Relaxed structures from a DFT study of a Si vacancy near the interface of Si3N4 on Si(001)

They can include metastable forms and reference structures, such as a clean host or a free molecule. Learned potentials proposed many of the starting structures, and made any amorphous part.

A periodic cell (H18N72Si162, charge +4), relaxed in r2SCAN:
252
Lattice="11.5491 0 0 0 11.5491 0 0.5542 0.4135 28.1478" pbc="T T T"
N 6.876 3.545 0.028
Si 6.566 8.967 0.031
N 11.43 5.012 0.128
N 6.586 10.66 0.141
H 0.067 6.005 0.223
N 4.045 3.924 0.466
N 4.166 0.229 0.586
Si 9.738 0.431 0.796
Si 9.723 8.463 0.938
Si 9.936 4.539 0.967
Si 2.49 3.443 1.132
Si 5.648 3.801 1.207
Si 2.558 11.527 1.234
Si 2.814 7.732 1.31
Si 5.657 11.422 1.415
Si 5.213 7.842 1.529
Si 9.965 2.351 2.248
Si 2.13 5.671 2.339
Si 9.763 6.392 2.387
Si 5.882 5.815 2.496
Si 9.637 10.16 2.515
Si 6.002 1.925 2.583
Si 2.16 9.628 2.584
Si 2.271 1.812 2.723
Si 5.716 9.665 2.934
Si 8.038 2.156 3.738
Si 0.188 6.033 3.68
Si 0.21 2.138 3.797
Si 7.868 6.042 3.76
Si 0.099 9.872 3.771
Si 3.97 5.763 3.877
Si 7.813 9.847 3.962
Si 4.156 1.929 4.054
Si 3.833 9.742 4.218
Si 0.179 4.11 5.12
Si 7.927 4.081 5.12
Si 0.162 7.906 5.146
Si 0.163 0.216 5.204
Si 7.897 0.268 5.236
Si 7.853 7.87 5.245
Si 4.045 3.925 5.302
Si 3.961 7.683 5.309
Si 4.007 0.115 5.499
Si 9.827 4.058 6.517
Si 9.808 0.17 6.603
Si 2.067 4.024 6.56
Si 6.023 4.024 6.554
Si 2.023 7.838 6.598
Si 5.931 7.827 6.593
Si 9.806 7.832 6.551
Si 2.012 0.196 6.685
Si 6.015 0.177 6.682
Si 9.81 2.149 7.905
Si 9.808 9.749 7.931
Si 2.037 2.146 7.977
Si 5.975 2.139 7.969
Si 2.06 5.921 7.953
Si 5.961 5.917 7.955
Si 9.809 5.933 7.961
Si 5.975 9.744 7.962
Si 2.072 9.757 7.959
Si 4.009 2.144 9.276
Si 7.91 2.147 9.296
Si 11.682 2.147 9.328
Si 4.01 5.944 9.28
Si 7.867 5.931 9.324
Si 11.728 5.918 9.346
Si 7.89 9.716 9.313
Si 11.71 9.72 9.322
Si 4.022 9.756 9.283
Si 7.91 0.168 10.548
Si 4.018 0.169 10.56
Si 11.698 0.16 10.567
Si 3.996 4.05 10.668
Si 7.853 4.037 10.722
Si 11.73 4.032 10.747
Si 4.018 7.837 10.68
Si 7.867 7.817 10.731
Si 11.743 7.816 10.739
Si 2.074 0.178 11.879
Si 5.977 0.193 11.85
Si 9.799 11.662 11.925
Si 2.138 4.042 12.109
Si 5.88 4.035 12.067
Si 9.789 4.072 12.065
Si 2.144 7.832 12.116
Si 5.904 7.821 12.092
Si 9.801 7.762 12.079
Si 9.788 2.054 13.218
Si 5.96 9.886 13.25
Si 2.167 2.016 13.327
Si 5.84 2.025 13.308
Si 9.81 9.746 13.299
Si 2.12 9.884 13.305
Si 5.885 5.901 13.533
Si 2.13 5.923 13.57
Si 9.8 5.909 13.575
Si 7.837 2.041 14.493
Si 11.721 2.073 14.525
Si 4.064 10.366 14.549
Si 7.873 9.685 14.614
Si 11.729 9.736 14.65
Si 4.004 1.643 14.803
Si 7.809 5.837 14.902
Si 11.762 5.928 14.966
Si 4.02 5.952 15.028
Si 7.983 11.688 15.797
Si 11.576 11.73 15.847
Si 4.114 8.418 15.909
Si 7.869 3.736 16.066
Si 11.723 3.8 16.076
Si 7.802 7.858 16.125
Si 11.828 7.98 16.226
Si 3.992 3.498 16.59
H 9.622 9.816 17.121
Si 9.731 0.699 17.314
Si 9.808 3.174 17.279
Si 9.747 8.33 17.316
Si 5.92 8.516 17.395
Si 2.339 8.685 17.353
Si 1.64 11.781 17.489
Si 6.208 3.184 17.648
Si 6.551 11.656 17.565
Si 1.775 3.289 17.735
N 6.105 10.139 18.142
N 2.043 10.294 18.214
N 6.419 1.506 18.504
N 1.476 1.617 18.499
N 2.776 7.449 18.499
N 5.628 7.436 18.707
N 9.813 3.996 18.868
N 6.662 4.303 18.933
N 1.343 4.508 18.934
H 11.602 7.208 18.888
H 6.461 6.994 19.083
H 6.011 10.055 19.155
N 4.025 5.097 19.404
Si 4.179 6.834 19.378
Si 1.377 7.346 19.521
N 11.134 9.908 19.467
Si 9.925 11.165 19.471
Si 9.807 8.733 19.629
Si 8.237 4.071 19.68
Si 11.334 4.257 19.768
Si 1.239 10.164 19.837
Si 0.733 1.372 20.144
N 8.749 10.099 20.148
Si 5.37 4.288 20.166
N 10.629 0.882 20.309
Si 6.461 1.688 20.286
Si 2.487 4.89 20.253
N 1.692 8.744 20.522
H 10.004 1.646 20.555
N 7.85 2.633 20.643
N 5.109 2.682 20.672
N 0.508 2.947 20.686
N 1.775 6.342 20.79
N 1.584 11.545 20.839
H 3.99 10.232 20.905
N 9.273 7.77 20.977
N 8.399 5.068 21.081
N 4.191 7.172 21.164
N 10.962 5.097 21.263
H 6.026 8.482 21.344
N 6.008 0.559 21.53
Si 2.612 7.726 21.524
N 5.788 5.08 21.645
H 6.55 5.745 21.598
Si 8.329 9.218 21.608
Si 9.601 6.171 21.681
N 6.601 9.237 21.72
N 3.104 4.373 21.801
N 3.99 10.405 21.91
Si 8.307 3.622 22.015
Si 11.257 3.531 22.072
Si 4.882 1.801 22.161
Si 4.304 5.694 22.209
Si 5.698 10.577 22.32
Si 2.66 11.482 22.266
N 3.171 1.585 22.367
N 9.794 2.817 22.399
H 11.601 8.807 22.518
Si 2.508 3.119 22.844
H 11.036 11.571 22.805
N 11.311 7.979 23.029
N 2.423 8.081 23.105
N 0.826 3.059 23.234
N 8.966 9.548 23.228
N 9.294 6.431 23.412
N 7.989 3.828 23.72
N 5.447 2.044 23.813
Si 9.825 8.095 23.825
N 2.103 10.841 23.823
N 10.898 11.531 23.815
N 8.227 0.957 23.852
Si 9.104 2.429 23.914
N 4.233 5.95 23.911
Si 1.108 7.429 23.916
N 6.051 10.835 24.023
N 1.364 5.787 24.083
Si 9.233 11.092 24.172
H 4.441 7.917 24.274
Si 2.676 9.244 24.319
Si 6.595 0.894 24.446
N 3.092 3.537 24.378
H 0.602 5.279 24.523
Si 8.394 5.35 24.48
Si 2.833 5.211 24.744
N 4.308 8.829 24.703
Si 0.801 11.542 24.781
Si 11.981 2.747 24.854
N 7.047 6.323 24.889
Si 5.505 5.647 25.021
N 10.272 2.518 25.09
Si 4.476 2.805 25.069
N 1.408 8.428 25.314
Si 5.561 9.776 25.302
N 1.295 1.488 25.539
N 10.103 8.402 25.55
N 5.252 4.144 25.795
N 11.944 4.087 25.921
N 8.821 10.85 25.853
N 9.122 4.916 26.013
N 6.593 1.023 26.196
N 11.897 10.709 26.152
N 3.936 1.734 26.315
Si 10.3 3.743 26.252
N 6.99 8.854 26.29
Si 11.671 9.029 26.25
Si 8.827 9.235 26.343
Si 6.77 7.088 26.45
N 2.82 5.34 26.488
N 5.197 6.524 26.578
N 4.771 10.581 26.552
Si 2.316 1.715 26.932
Si 8.021 0.399 27.022
Si 5.051 0.644 27.001
H 4.032 10.055 27.001
Si 4.449 5.064 27.068
Si 1.43 4.574 27.162
H 10.208 3.293 27.652
Si 8.584 5.108 27.673
N 7.788 6.601 27.705
Si 12.022 11.054 27.825
N 9.065 1.321 27.917
N 2.067 3.175 27.939
H 2.979 8.328 28.031
N 11.624 9.228 28.027
N 2.045 11.886 28.003
H 7.746 2.987 28.087
H 8.389 7.329 28.079
N 8.853 9.017 28.059

A periodic cell (H18N72Si162, charge -1, net moment 1 μB), relaxed in r2SCAN:
252
Lattice="11.5491 0 0 0 11.5491 0 0.5542 0.4135 28.1478" pbc="T T T"
N 6.863 3.552 0.021
Si 6.569 8.97 0.05
N 11.404 5.052 0.089
N 6.564 10.657 0.13
H 0.109 6.016 0.271
N 4.039 3.952 0.455
N 4.16 0.241 0.579
Si 9.718 0.475 0.794
Si 9.928 4.582 0.985
Si 9.725 8.482 0.969
Si 2.483 3.481 1.141
Si 5.64 3.816 1.205
Si 2.552 11.536 1.243
Si 2.821 7.746 1.32
Si 5.65 11.433 1.416
Si 5.214 7.854 1.546
Si 9.974 2.388 2.21
Si 2.133 5.683 2.331
Si 9.777 6.412 2.376
Si 5.886 5.824 2.497
Si 9.637 10.221 2.478
Si 5.996 1.938 2.568
Si 2.17 9.652 2.577
Si 2.275 1.827 2.699
Si 5.722 9.695 2.932
Si 8.04 2.181 3.709
Si 0.197 6.073 3.687
Si 0.209 2.169 3.775
Si 7.874 6.064 3.755
Si 0.104 9.897 3.765
Si 3.971 5.786 3.878
Si 4.153 1.948 4.049
Si 7.834 9.861 3.95
Si 3.846 9.747 4.223
Si 0.194 4.128 5.094
Si 7.934 4.096 5.099
Si 0.179 7.931 5.131
Si 0.174 0.248 5.177
Si 7.899 0.293 5.208
Si 7.859 7.89 5.229
Si 4.054 3.944 5.293
Si 3.956 7.708 5.314
Si 4.012 0.141 5.487
Si 6.03 4.047 6.548
Si 9.837 4.08 6.489
Si 9.819 7.845 6.532
Si 9.817 0.212 6.572
Si 2.069 4.046 6.553
Si 5.941 7.843 6.591
Si 2.028 7.851 6.607
Si 2.016 0.221 6.676
Si 6.024 0.205 6.671
Si 9.821 2.188 7.892
Si 9.825 5.94 7.939
Si 5.987 9.769 7.949
Si 9.819 9.78 7.873
Si 2.045 2.171 7.975
Si 5.989 2.165 7.968
Si 2.062 5.937 7.96
Si 5.982 5.938 7.956
Si 2.071 9.78 7.95
Si 4.018 2.17 9.279
Si 7.927 2.186 9.299
Si 11.688 2.187 9.332
Si 7.899 5.94 9.318
Si 11.724 5.925 9.347
Si 4.022 5.959 9.279
Si 7.929 9.745 9.272
Si 4.028 9.785 9.269
Si 11.695 9.752 9.29
Si 7.947 0.186 10.519
Si 11.686 0.183 10.546
Si 4.027 0.192 10.56
Si 4.014 4.072 10.683
Si 7.916 7.849 10.686
Si 11.715 7.847 10.7
Si 4.029 7.864 10.663
Si 7.867 4.067 10.756
Si 11.754 4.061 10.785
Si 6.022 0.203 11.81
Si 2.057 0.206 11.854
Si 9.811 11.684 11.941
Si 2.103 7.848 12.045
Si 5.97 7.837 12.013
Si 5.884 4.084 12.105
Si 9.809 4.079 12.106
Si 9.81 7.792 12.1
Si 2.173 4.092 12.153
Si 2.091 9.875 13.239
Si 6.001 9.871 13.185
Si 2.174 2.029 13.327
Si 5.898 2.024 13.275
Si 9.817 2.057 13.271
Si 9.814 9.777 13.339
Si 5.842 6.01 13.523
Si 9.811 5.924 13.614
Si 2.21 6.03 13.572
Si 4.066 10.401 14.392
Si 7.855 1.989 14.529
Si 4.057 1.305 14.596
Si 11.755 2.034 14.583
Si 7.862 9.747 14.642
Si 11.752 9.805 14.673
Si 7.774 5.851 14.897
Si 11.819 5.957 14.967
Si 4.047 6.225 15.086
Si 4.118 8.575 15.85
Si 7.852 11.697 15.942
Si 11.731 11.739 16.001
Si 7.814 3.722 16.069
Si 11.746 3.811 16.09
Si 7.765 7.879 16.12
Si 11.862 8.02 16.227
Si 4.13 1.585 16.931
H 9.61 9.809 17.138
Si 9.738 0.681 17.286
Si 9.785 3.164 17.28
Si 9.743 8.317 17.281
Si 5.878 8.564 17.41
Si 2.387 8.765 17.374
Si 2.015 0.353 17.531
Si 6.067 11.72 17.516
Si 6.247 2.943 17.73
Si 1.689 3.159 17.851
N 6.043 10.115 18.217
N 2.123 10.313 18.29
N 2.778 7.471 18.499
N 6.668 1.394 18.639
N 1.306 1.569 18.617
H 6.303 6.575 18.558
N 5.63 7.336 18.628
N 9.769 3.983 18.895
N 6.636 4.227 18.94
H 11.593 7.209 18.873
N 1.283 4.474 18.983
H 6.737 10.061 18.972
Si 4.172 6.804 19.335
N 3.995 5.066 19.403
Si 9.879 11.174 19.444
Si 1.369 7.362 19.498
N 11.11 9.924 19.468
Si 9.809 8.725 19.595
Si 8.204 4.052 19.719
Si 11.283 4.232 19.799
Si 1.229 10.175 19.81
Si 5.334 4.232 20.146
N 8.696 10.059 20.092
Si 0.6 1.325 20.199
Si 2.455 4.891 20.239
Si 6.519 1.642 20.334
N 10.51 0.804 20.465
N 1.644 8.746 20.533
H 9.886 1.575 20.688
N 5.111 2.624 20.675
N 11.949 2.91 20.727
N 7.834 2.66 20.753
N 1.755 6.349 20.774
H 4.006 10.256 20.891
N 1.521 11.527 20.892
N 9.3 7.784 20.989
N 8.373 5.096 21.105
N 4.171 7.16 21.14
H 6.096 8.616 21.115
N 10.941 5.107 21.291
H 6.505 5.726 21.534
Si 2.596 7.729 21.5
N 6.028 0.542 21.593
N 5.76 5.044 21.626
Si 8.338 9.221 21.59
Si 9.589 6.185 21.687
N 3.068 4.368 21.796
N 6.612 9.203 21.77
N 3.985 10.409 21.901
Si 11.229 3.551 22.105
Si 8.274 3.673 22.072
Si 4.875 1.776 22.167
Si 4.288 5.691 22.176
Si 5.699 10.556 22.334
Si 2.638 11.473 22.254
N 3.161 1.573 22.385
H 11.598 8.765 22.447
N 9.764 2.884 22.477
Si 2.495 3.111 22.839
H 11.022 11.593 22.808
N 11.312 7.996 23.042
N 2.423 8.086 23.095
N 0.815 3.061 23.249
N 8.969 9.57 23.223
N 9.288 6.449 23.429
N 5.435 2.038 23.825
N 7.946 3.855 23.782
Si 9.823 8.117 23.823
N 2.106 10.842 23.834
N 10.897 11.55 23.821
N 8.219 0.973 23.878
N 4.233 5.951 23.89
Si 1.11 7.439 23.911
Si 9.075 2.459 23.964
N 6.054 10.82 24.038
N 1.363 5.797 24.076
H 4.448 7.929 24.242
Si 9.232 11.108 24.178
Si 2.674 9.245 24.314
N 3.091 3.542 24.369
Si 6.582 0.888 24.451
H 0.607 5.287 24.525
Si 8.396 5.374 24.51
Si 2.835 5.216 24.729
N 4.305 8.824 24.702
Si 0.804 11.55 24.782
Si 11.967 2.751 24.863
N 7.043 6.341 24.904
Si 5.5 5.66 25.01
N 10.259 2.523 25.127
Si 4.47 2.812 25.07
N 1.408 8.431 25.317
Si 5.553 9.773 25.315
N 1.29 1.498 25.546
N 10.101 8.417 25.551
N 5.242 4.159 25.788
N 11.946 4.105 25.908
N 8.813 10.855 25.858
N 9.135 4.939 26.036
N 6.574 1.022 26.197
N 11.898 10.718 26.151
N 3.926 1.749 26.32
Si 10.31 3.76 26.276
N 6.981 8.86 26.3
Si 11.672 9.041 26.259
Si 8.825 9.243 26.355
N 2.815 5.354 26.474
Si 6.759 7.098 26.461
N 4.74 10.589 26.54
N 5.183 6.54 26.567
Si 2.308 1.734 26.945
Si 8.005 0.407 27.034
Si 5.035 0.648 27.006
H 4.024 10.057 27.018
Si 4.44 5.081 27.063
Si 1.421 4.598 27.157
H 10.269 3.301 27.662
Si 8.586 5.116 27.699
N 7.775 6.606 27.712
Si 12.005 11.084 27.827
N 9.039 1.35 27.899
N 2.058 3.202 27.937
H 2.996 8.349 28.037
N 11.615 9.251 28.029
N 2.042 11.899 28
H 7.761 2.999 28.113
H 8.372 7.338 28.087
N 8.851 9.017 28.065

A periodic cell (H18N72Si162, charge -1, net moment 1 μB), relaxed in r2SCAN:
252
Lattice="11.5491 0 0 0 11.5491 0 0.5542 0.4135 28.1478" pbc="T T T"
N 6.864 3.54 0.019
Si 6.568 8.959 0.036
N 11.403 5.037 0.079
N 6.563 10.647 0.116
H 0.118 5.997 0.271
N 4.041 3.942 0.454
N 4.162 0.232 0.567
Si 9.718 0.467 0.789
Si 9.927 4.568 0.972
Si 9.723 8.475 0.961
Si 2.483 3.471 1.137
Si 5.644 3.808 1.206
Si 2.553 11.529 1.233
Si 2.819 7.736 1.318
Si 5.651 11.424 1.407
Si 5.215 7.844 1.537
Si 9.97 2.379 2.211
Si 2.129 5.675 2.334
Si 9.773 6.4 2.366
Si 5.886 5.818 2.5
Si 9.634 10.214 2.471
Si 5.995 1.929 2.572
Si 2.168 9.647 2.569
Si 2.27 1.818 2.698
Si 5.72 9.687 2.923
Si 8.039 2.176 3.72
Si 0.188 6.067 3.69
Si 0.202 2.163 3.782
Si 7.876 6.061 3.76
Si 0.102 9.895 3.758
Si 3.968 5.784 3.881
Si 7.83 9.859 3.944
Si 4.147 1.943 4.051
Si 3.844 9.744 4.215
Si 0.183 4.125 5.105
Si 7.933 4.095 5.112
Si 0.169 7.935 5.13
Si 0.167 0.236 5.184
Si 7.896 0.281 5.216
Si 7.857 7.894 5.23
Si 4.048 3.942 5.297
Si 3.951 7.71 5.315
Si 4.006 0.133 5.488
Si 9.829 4.082 6.516
Si 9.813 7.865 6.541
Si 9.812 0.194 6.59
Si 2.062 4.046 6.559
Si 6.023 4.046 6.556
Si 5.938 7.848 6.59
Si 2.017 7.856 6.605
Si 2.012 0.214 6.68
Si 6.016 0.198 6.676
Si 9.813 2.168 7.903
Si 9.814 5.97 7.949
Si 9.811 9.776 7.929
Si 2.038 2.166 7.977
Si 5.98 2.16 7.971
Si 2.05 5.947 7.959
Si 5.974 5.947 7.957
Si 2.063 9.777 7.964
Si 5.979 9.765 7.962
Si 4.009 2.168 9.282
Si 7.915 2.164 9.306
Si 11.682 2.168 9.338
Si 4.01 5.974 9.275
Si 7.883 5.959 9.329
Si 4.02 9.786 9.281
Si 7.899 9.75 9.32
Si 11.71 9.763 9.341
Si 11.716 5.947 9.355
Si 4.021 0.188 10.568
Si 7.907 0.191 10.577
Si 11.712 0.194 10.611
Si 3.999 4.09 10.661
Si 7.874 4.065 10.726
Si 7.872 7.848 10.743
Si 4.016 7.867 10.686
Si 11.718 4.062 10.751
Si 11.731 7.849 10.753
Si 2.104 0.262 11.925
Si 5.966 0.264 11.877
Si 5.897 4.038 12.044
Si 9.8 11.7 11.964
Si 2.126 4.051 12.092
Si 9.795 4.058 12.101
Si 9.797 7.794 12.114
Si 2.135 7.885 12.127
Si 5.908 7.875 12.102
Si 5.655 2.082 13.315
Si 9.796 2.061 13.31
Si 9.795 9.778 13.343
Si 2.103 9.935 13.329
Si 5.949 9.94 13.276
Si 2.363 2.095 13.366
Si 2.129 5.943 13.547
Si 5.895 5.916 13.499
Si 9.802 5.915 13.595
Si 0.291 2.029 14.534
Si 7.726 2.014 14.468
Si 4.045 10.317 14.612
Si 7.853 9.767 14.66
Si 11.718 9.803 14.691
Si 7.795 5.841 14.908
Si 4.031 5.95 14.989
Si 11.779 5.919 14.979
Si 4.113 8.35 15.908
Si 7.831 11.743 15.913
Si 7.84 3.715 16.049
Si 11.664 11.749 15.99
Si 11.757 3.768 16.082
Si 7.76 7.879 16.116
Si 4.01 0.722 16.221
Si 11.844 7.99 16.217
Si 3.989 3.243 16.667
H 9.611 9.795 17.126
Si 9.801 3.16 17.246
Si 9.695 0.69 17.255
Si 9.737 8.303 17.278
Si 5.89 8.54 17.431
Si 2.362 8.688 17.375
Si 6.023 11.715 17.412
Si 1.984 11.802 17.42
Si 6.21 3.143 17.679
Si 1.789 3.228 17.776
N 6.038 10.129 18.175
N 2.117 10.248 18.254
N 6.399 1.503 18.512
N 1.519 1.591 18.528
N 2.773 7.432 18.525
H 6.36 6.633 18.707
N 5.652 7.364 18.695
N 9.809 3.994 18.859
N 6.667 4.316 18.946
H 11.588 7.173 18.886
H 6.77 10.091 18.895
N 1.344 4.492 18.951
N 4.029 5.092 19.427
Si 4.184 6.825 19.377
N 11.125 9.897 19.431
Si 9.91 11.159 19.388
Si 1.362 7.33 19.519
Si 9.82 8.712 19.587
Si 8.242 4.064 19.674
Si 11.33 4.234 19.755
Si 1.241 10.147 19.78
Si 0.717 1.337 20.089
N 8.73 10.064 20.091
Si 6.461 1.673 20.246
Si 5.38 4.286 20.171
Si 2.483 4.888 20.248
N 10.611 0.832 20.309
H 9.992 1.612 20.502
N 1.633 8.727 20.536
N 7.844 2.63 20.648
N 5.124 2.688 20.694
N 0.47 2.906 20.668
N 1.759 6.33 20.799
N 1.569 11.519 20.829
H 4.012 10.247 20.868
N 9.309 7.766 20.977
H 6.13 8.658 21.042
N 8.403 5.062 21.084
N 4.169 7.173 21.164
N 10.962 5.075 21.262
N 6.013 0.556 21.526
Si 2.589 7.723 21.511
H 6.523 5.786 21.578
Si 8.356 9.218 21.579
N 5.79 5.091 21.654
Si 9.608 6.16 21.672
N 6.628 9.212 21.738
N 3.097 4.371 21.803
N 3.996 10.397 21.879
Si 11.251 3.503 22.05
Si 8.302 3.614 22.008
Si 4.891 1.79 22.15
Si 4.296 5.703 22.193
Si 2.654 11.469 22.223
Si 5.709 10.567 22.293
N 3.176 1.571 22.359
N 9.787 2.81 22.406
H 11.603 8.756 22.453
Si 2.511 3.106 22.827
H 11.032 11.575 22.791
N 11.317 7.98 23.038
N 2.422 8.081 23.101
N 0.827 3.046 23.217
N 8.974 9.55 23.215
N 9.298 6.425 23.411
N 7.984 3.821 23.721
N 5.445 2.034 23.811
Si 9.826 8.095 23.815
N 2.11 10.839 23.807
N 10.902 11.531 23.803
N 8.228 0.952 23.854
Si 9.102 2.427 23.914
N 4.229 5.948 23.902
Si 1.113 7.433 23.917
N 6.06 10.82 24.004
N 1.366 5.791 24.078
H 4.447 7.924 24.234
Si 9.237 11.088 24.166
Si 2.677 9.247 24.307
Si 6.592 0.882 24.436
N 3.091 3.531 24.366
H 0.604 5.277 24.511
Si 8.4 5.34 24.477
Si 2.835 5.205 24.731
N 4.309 8.822 24.689
Si 11.985 2.745 24.836
Si 0.809 11.543 24.766
N 7.05 6.312 24.883
Si 5.503 5.645 25.007
N 10.278 2.512 25.081
Si 4.474 2.8 25.061
N 1.413 8.432 25.316
Si 5.563 9.77 25.286
N 1.3 1.489 25.527
N 10.105 8.403 25.543
N 5.246 4.144 25.783
N 8.818 10.842 25.845
N 11.952 4.09 25.894
N 9.125 4.9 26.01
N 11.899 10.716 26.139
N 6.582 1.012 26.181
Si 10.313 3.733 26.249
N 3.932 1.736 26.308
N 6.989 8.846 26.277
Si 11.673 9.038 26.252
Si 8.827 9.231 26.345
Si 6.772 7.083 26.44
N 2.82 5.343 26.473
N 4.753 10.582 26.519
N 5.196 6.525 26.561
Si 2.313 1.723 26.932
Si 5.043 0.638 26.994
H 4.04 10.043 26.993
Si 8.009 11.944 27.022
Si 1.423 4.583 27.149
Si 4.447 5.068 27.06
H 10.271 3.272 27.634
Si 8.589 5.094 27.678
N 7.793 6.592 27.686
Si 12.005 11.081 27.816
N 9.042 1.337 27.888
N 2.062 3.189 27.928
H 2.994 8.334 28.034
N 11.611 9.251 28.02
N 2.045 11.889 27.988
H 7.758 2.986 28.113
H 8.387 7.322 28.07
N 8.85 9.008 28.054
